DFT results

r2SCAN ΔSCF gives a pair made of substitutional P on the Se site and H at an interstitial site in 2H-Se2W (2H polytype, at the measured lattice, charge 0, atom: Se with 3 W at 2.52 to 2.53 Å, 4.5 Å from the defect) (remark: such values missed their lab check, which had only other elements) a change in selenium 3d binding energy from its perfect-crystal value of -0.04 eV, a Se 3d initial-state CLS vs. defect-free bulk of -0.04 eV and a screening contribution to the Se 3d binding-energy shift with respect to the pristine crystal of 0.00 eV.